First-principles data

We ran harmonic transition-state theory on RPBE//rev-vdW-DF2 on the reaction Si3H8* → SiH3SiHSiH3* + H* on Si-terminated tetragonal MoSi2(112) precovered with 1.8 C6H6 per nm² (1.65 nm² cell) and found that its log10(reaction probability per collision from the gas) at 300 °C, site blocking by the layer ignored is -16.5.
We ran harmonic transition-state theory on rev-vdW-DF2 on SiH3N(CH3)2* → SiH2N(CH3)2* + H*, Co/Si-terminated CoSi(100), 0.6 iPr-dad nm⁻² precoverage (1.56 nm² cell, iPr-dad: 1,4-diisopropyl-1,4-diazabutadiene) (remark: this method missed its lab check on clean surfaces' barriers; may be too fast, as any rise to the separated fragments isn't counted) and found that its log10(reaction probability per collision from the gas) at 300 °C, site blocking by the layer ignored is 0.0.
We ran harmonic transition-state theory on r2SCAN+rVV10//rev-vdW-DF2 on the decomposition of surface-bound BH3 to surface-bound BH2 and H on Mo(110) with 6.2 coadsorbed I atoms per nm² (in-plane cell area 1.12 nm²) (remark: the same calculation in rev-vdW-DF2 missed its lab check on clean surfaces' barriers; any barrier to entering the layer is left out) and found that its log10(reaction probability per collision from the gas) at 300 °C, site blocking by the layer ignored is 0.0.
We ran harmonic transition-state theory on RPBE//rev-vdW-DF2 on H split-off from the Ru(C6H6)(chd) adsorbate, leaving Ru(cyclo[CCHCHCHCHCH])(chd)* and H*, on Ru(10-15) precoated with 5.9 NH per square nanometre (1.69 nm² cell, chd: 1,3-cyclohexadiene) (remark: the layer rearranges into a higher form than its reference, and a lower one may exist; the search may have missed a lower arrangement of the layer; may be too fast, as any rise to the separated fragments isn't counted) and found that its log10(reaction probability per collision from the gas) at 300 °C, site blocking by the layer ignored is -17.9.
We ran harmonic transition-state theory on r2SCAN+rVV10//rev-vdW-DF2 on Si3H8* → SiH3SiHSiH3* + H* on Cl-precovered, Si-terminated NbSi2(10-12) (9.1 Cl/nm²) (in-plane cell area 1.53 nm²) (remark: the same calculation in rev-vdW-DF2 missed its lab check on clean surfaces' barriers; the layer has a lower arrangement that the search missed; the barrier may be too high, as the path starts above the reactants' lowest state; the surface itself rearranges; the layer rearranges into a higher form than its reference, and a lower one may exist; the search may have missed a lower arrangement of the layer; may include a further rebuilding of the surface) and found that its log10(reaction probability per collision from the gas) at 300 °C, site blocking by the layer ignored is -19.8.
We ran harmonic transition-state theory on RPBE//rev-vdW-DF2 on WO2Cl2* → WOCl2* + O* on the Si-terminated tetragonal WSi2(112) surface with 4.8 CH3/nm² preadsorbed (in-plane cell area 1.24 nm²) (remark: the saddle has no imaginary mode on a rigid slab; the surface itself rearranges; the layer rearranges into a higher form than its reference, and a lower one may exist; may be too fast, as any rise to the separated fragments isn't counted) and found that its log10(reaction probability per collision from the gas) at 300 °C, site blocking by the layer ignored is -19.0.
When the reaction Ir(EtCp)(chd)* → Ir(cyclo[C(CHCH3)CHCHCHCH])(chd)* + H* on Ir(211) precovered with 7.7 NH per nm² (1.82 nm² cell, chd: 1,3-cyclohexadiene) is calculated with harmonic transition-state theory on optB88-vdW//rev-vdW-DF2 (remark: the same calculation in rev-vdW-DF2 missed its lab check on clean surfaces' barriers; may be too fast, as any rise to the separated fragments isn't counted), the log10(reaction probability per collision from the gas) at 300 °C, site blocking by the layer ignored is -0.1.
When the reaction Al(CH3)3* → Al(CH3)2* + CH3* on Al-terminated Al3Ta(110) precovered with 3.6 N(CH3)2 per nm² (1.4 nm² cell) is calculated with harmonic transition-state theory on optB88-vdW//rev-vdW-DF2 (remark: the same calculation in rev-vdW-DF2 missed its lab check on clean surfaces' barriers; the saddle has no imaginary mode on a rigid slab; the layer rearranges into a higher form than its reference, and a lower one may exist; the barrier may be too low, as DFT didn't follow the whole path; the saddle is mainly another motion than the bond's breaking), the log10(reaction probability per collision from the gas) at 300 °C, site blocking by the layer ignored is -8.6.